4H-SiC(11-20), otherwise H-terminated, reaction SiCl4(g) → SiCl3* + Cl* (dissociative adsorption; SiCl3 goes to the C atom and Cl to the Si atom) at two bonded surface atoms (bare Si and bare C), 1.07 nm² supercell by transition-state theory on ωB97M-V//r²SCAN+rVV10 (remark: r2SCAN+rVV10 missed its lab check on barriers) => lg(r/s⁻¹) per free surface site, gas → TS, 1 Torr, 1100 °C 1.3, lg(r/s⁻¹) per free surface site, gas → TS, 1 Torr, 1350 °C 1.4, lg(r/s⁻¹) per free surface site, gas → TS, 1 Torr, 1600 °C 1.5, log10[k(1100 °C)/s⁻¹], starting from the adsorbed state 9.7, log10[k(1350 °C)/s⁻¹], starting from the adsorbed state 10.0, log10[k(1600 °C)/s⁻¹], starting from the adsorbed state 10.2
monolayer PtS2 on a polar monolayer of α-In2Se3-type Ga2S3, 1×1 on 1×1 cells, the polar layer strained to fit, the polar layer's dipole towards PtS2, which lies on its fourfold side by optB86b-vdW (remark: not checked against measurements) => interlayer binding energy Eb 20.98 meV/Å^2, van der Waals gap (distance between facing atomic planes) 2.960 angstrom, voltage of the top-side vacuum with respect to the bottom-side vacuum 1.231 V
quartz (silicon dioxide) (#154), fluorine in an interstitial position complexed with hydrogen in an interstitial position, charge 0, atom: F with 1 Si at 1.62 Å, part of the defect by HSE06 ΔSCF on r²SCAN geometries (remark: such values missed their lab check, which had only other elements) => F 1s core-level binding energy shift relative to substitutional F on the O site in charge state +1 -4.78 eV
clean (110) face of SnO2 in the rutile structure, adsorbed product of the step HfCl4 → HfCl3* + Cl*, adsorbed at a surface density of 0.78 × 10¹⁴ per cm² by r²SCAN on r²SCAN+rVV10 geometries (remark: the product may have lower forms) => vacuum-level shift upon adsorption (vs. the adsorbate-free surface) 0.10 eV
gaseous Rh(EtCp)(cod), name: (1,5-cyclooctadiene)(ethylcyclopentadienyl)rhodium by ωB97M-V//ωB97X-D3(BJ) (remark: the ion is at best metastable) => Rh-centred 4d character of the orbital holding the additional electron in the structurally relaxed anion 51 %, C-centred 2p character of the orbital holding the additional electron in the structurally relaxed anion 41 %, rms radius of the added electron's orbital at the anion equilibrium geometry 2.1 angstrom
wurtzite GaN (P63mc), interstitial Al, charge +3, no free-carrier scattering, 1e20 defects/cm³ by HSE06 (partly with r²SCAN force constants) + T-matrix and Boltzmann transport (remark: the same calculation in r2SCAN missed its lab check on dopants that give free carriers; the defect's scattering is probably a little low) => average phonon-defect relaxation rate 1/τ at 1 THz, force-constant change only 0.28 ns⁻¹, average phonon-defect relaxation rate 1/τ at 1.5 THz, force-constant change only 1.7 ns⁻¹, average phonon-defect relaxation rate 1/τ at 2 THz, force-constant change only 7.1 ns⁻¹, average phonon-defect relaxation rate 1/τ at 3 THz, force-constant change only 89 ns⁻¹, average phonon-defect relaxation rate 1/τ at 4 THz, force-constant change only 170 ns⁻¹, average phonon-defect relaxation rate 1/τ at 6 THz, force-constant change only 150 ns⁻¹
O vacancy in amorphous In–Ga–Zn–O with a cation ratio In:Ga:Zn of 3:2:1, 174-atom cell, configuration 1, Fermi energy at the conduction band edge, ½O2 reference by HSE06 (relaxed in HSE06) (remark: a learned potential made the glass; not checked against measurements) => formation plus migration energy for long-range diffusion, from the lowest-energy site, charge state +2 3.67 eV
breakdown of CCHCCHC already adsorbed on rhodium (111) into CHCCHC* and adsorbed C by harmonic transition-state theory on r²SCAN+rVV10//rev-vdW-DF2 (remark: the same calculation in rev-vdW-DF2 missed its lab check on barriers; the slab's lower magnetic state isn't used) => log10 of the forward rate constant in s⁻¹ at 200 °C 1.1, log10 of the forward rate constant in s⁻¹ at 300 °C 3.2, log10 of the forward rate constant in s⁻¹ at 400 °C 4.7, log10 of the backward rate constant in site⁻¹ s⁻¹ at 300 °C and unit coverages 0.9
a free-standing (011) film of 8 cation layers cut from polar orthorhombic (Pca21) HfO2, polar axis c, with 1 × (F⁻ added on the positive face and O replaced by F on the negative face) per 37 Å² cell by one-shot HSE06 on r²SCAN+rVV10 orbitals and geometries (remark: not checked against measurements) => surface energy σ (mean of both faces, relative to the crystal and free HF and H2O at 0 K) 0.91 J/m², E_rel w.r.t. bulk monoclinic P21/c, HF(g) and H2O(g) at 0 K 335.9 meV per cation, E(parent bulk) − E(monoclinic P21/c bulk) 71.9 meV per cation
silicon-I, cadmium at a substitutional site, charge +1, spin 3/2, about Td symmetry, nucleus: Si with 4 Si at 2.33 to 2.36 Å, 3.89 Å from the atom with the most spin, mean of 12 alike by r²SCAN on HSE06 geometries (remark: the isotropic part lacks core polarization) => ²⁹Si a_iso -0.84 MHz, ²⁹Si anisotropic HFCC A_aniso (A∥ = A_iso + 2A_aniso) -1.12 MHz
wurtzite AlN with Sc on 25% of the cation sites, stress-free, one quasi-random Al36Sc12N48 cell, single domain by HSE06 => piezoelectric stress coefficient e33 2.27 C/m², piezoelectric stress coefficient e31 -0.71 C/m², piezoelectric stress coefficient e15 -0.26 C/m², clamped-film piezoelectric coefficient e31,f -1.91 C/m²
surface step CH3CH2C(ads) → CH3CHC(ads) + H(ads) on CsCl-structured RuSi(110) with mixed Ru/Si termination by harmonic transition-state theory on optB88-vdW//rev-vdW-DF2 (remark: the same calculation in rev-vdW-DF2 missed its lab check on barriers) => log10 of the forward rate constant in s⁻¹ at 200 °C 9.0, log10 of the forward rate constant in s⁻¹ at 300 °C 9.7, log10 of the forward rate constant in s⁻¹ at 400 °C 10.1, log10 of the backward rate constant in site⁻¹ s⁻¹ at 300 °C and unit coverages 9.1
diamond (carbon), manganese at a substitutional site, charge state +1, 2 unpaired electrons, free-carrier scattering neglected, defect concentration 1 × 10²⁰ cm⁻³, T = 300 K, RTA by PBEsol (partly with r²SCAN force constants) + T-matrix and Boltzmann transport (remark: the same calculation in r2SCAN missed its lab check on dopants that give free carriers; leaves out scattering by the defect's spin or reorientation; from a small supercell, whose images affect the defect strongly) => phonon frequency f_50 at 50% of the accumulated κph 9.2 THz, phonon MFP Λ at κ_cum/κL = 50% 250 nm
bare (110) face of tungsten, reaction [C2H5O]* + MoCl5 → Cl* + [C2H5O]MoCl4* at a full inhibitor layer of ethanol (bound by EtOH → C2H5O* + ½ H2; 6.7 per nm²), less one molecule per cell,, surface cell area 1.48 nm² by optB88-vdW//r²SCAN+rVV10 (remark: not checked against measurements; from a constrained structure, not a true saddle; the reference layer relaxed to a lower form; the top may be a constrained point on the way into the layer) => energy of the transition state with respect to the separated reactants -0.94 eV
cleavage of chain-like *C6 into *CCCC and *C2 on the Si-terminated (10-12) facet of TaSi2, chain-C6: a chain of bare carbon atoms by harmonic transition-state theory on rev-vdW-DF2 (remark: this method missed its lab check on barriers) => log10 of the forward rate constant in s⁻¹ at 200 °C -0.2, log10 of the forward rate constant in s⁻¹ at 300 °C 2.2, log10 of the forward rate constant in s⁻¹ at 400 °C 4.0, log10 of the backward rate constant in site⁻¹ s⁻¹ at 300 °C and unit coverages 2.5
bare Pt(111), tricarbonyl(trimethylenemethane)ruthenium adsorbed on a full inhibitor layer of aniline (bound by aniline → aniline*; 1.8 per nm²), less one molecule per cell,, 1.67 nm² cell, gas at 10 Pa by transition-state theory on optB88-vdW//r²SCAN+rVV10 (remark: not checked against measurements; with estimated vibrations) => log10 of the equilibrium fractional coverage by the intact molecule at 250 °C, ignoring reactions 0.0